Within r2SCAN meta-GGA, YNiCu2 (R3m, no. 160) is found to have an imaginary part of the interband dielectric function at 3 eV of 9.3 and an imaginary part of the interband dielectric function at 5 eV of 5.4.
Fe2As (P4/nmm, no. 129) was studied in r2SCAN meta-GGA, where its optical absorption per unit volume of a small spherical particle in water between 400 and 700 nm equals 18 μm²/μm³ and its optical absorption per unit volume of a small spherical particle in water between 700 and 1350 nm equals 5.6 μm²/μm³.
Within r2SCAN meta-GGA, Sc2RhPt3Si4 (P-4m2, no. 115) is found to have an E_f of -1.1 eV per atom.
Within r2SCAN meta-GGA, V5WRu2 (I4/mmm, no. 139) is found to have a cell volume per atom of 14 Å3/atom.
ZnScInS4 (Imma, no. 74) was studied in r2SCAN meta-GGA, where its bandgap (r2SCAN, SOC not included) equals 1.67 eV.
K2PaOs3O12 (R-3m, no. 166) was studied in r2SCAN meta-GGA, where its cell volume per atom equals 15 Å3/atom.
K2Sc2TeS6 (C2/m, no. 12) was studied in r2SCAN+rVV10, where its conduction-band effective mass equals 3.70 mₑ.
Within HSE06 hybrid DFT, Cs2RbMnCl6 (I4/mmm) is found to have a size of the largest magnetic moment inside any manganese atomic sphere of 3.71 Bohr magnetons.